Simulation summary

[r2SCAN+rVV10] CdTeO3 in Pnma: atomic volume = 14 A^3/atom